Calculated properties

Q: What does PBEsol give for a neutral K vacancy in KMnAs (P4/nmm) (24-atom cell)?
A: The density of states within about 0.4 eV of the Fermi level is 0.252 states/eV per atom, the net spin moment of the cell is 0.001 μB and the largest spin moment on one atom is 3.467 μB.

Q: What does PBEsol give for PtCoO2 (R-3m) (remark: doubtful)?
A: The density of states within about 0.2 eV of the Fermi level is 0.196 states/eV per atom.

Q: What does LDA give for the (100) face of beta-Hg (I4/mmm) (13.3 Å thick film)?
A: The density of states within about 0.2 eV of the Fermi level is 0.195 states/eV per atom.

Task: estimate the MACE-MPA-0 (machine-learned potential) result for Cd3GeIn2O8 (Cm).
Answer: volume 14.2 Å³ per atom

Q: What does vdW-DF-C09 give for the (001) surface of rock-salt CsCl (Fm-3m) (13.8 Å film)?
A: The surface energy is 0.23 J/m².

Task: estimate the PBEsol result for the (001) face of PtZn (P213) (4.9 Å thick film).
Answer: surface energy 1.50 J/m²

Q: What does PBE give for the (11-20) face of LiNbO3-type LiO3Ta (10.4 Å thick film)?
A: The electron affinity is 3.17 eV.

Task: estimate the PBE result for the (100) face of GeSi3 (C2/m) (12.7 Å layer with hydrogen surface passivation).
Answer: electron affinity 3.74 eV

Task: estimate the PBEsol result for HfN3NbZr (Fmm2).
Answer: volume 11.2 Å³ per atom

Q: What does PBE give for the (10-10) surface of Zr3CN2 (P-3m1) (11.4 Å film) (remark: doubtful)?
A: The density of states within about 0.2 eV of the Fermi level is 0.337 states/eV per atom.

Task: estimate the PBEsol result for the (110) face of zinc-blende CHf (F-43m) (3.6 Å thick film).
Answer: electron affinity 3.18 eV

Q: What does PET-OMat-S (machine-learned potential) give for NbSe8TaV2 (P-1)?
A: The formation energy is -0.61 eV per atom.

Q: What does vdW-DF2 give for the (001) face of karrooite (MgO5Ti2) (15.2 Å thick film)?
A: The electron affinity is 4.14 eV.

Task: estimate the LDA result for the (001) face of MoSi6W2 (Fmmm) (13.6 Å thick film).
Answer: work function 4.76 eV

Task: estimate the MACE-MPA-0 (machine-learned potential) result for the (11-20) face of GeSi2Sn (P3m1) (4.1 Å layer with hydrogen surface passivation).
Answer: surface energy relative to the bulk and H2 molecules 0.150 J/m²

Task: estimate the PBE result for the point defect Mo(S)× (next to 2 Mo and 1 W) in a sheet of MoS6W2 (supercell of 27 atoms) (remark: doubtful).
Answer: ionization energy 5.14 eV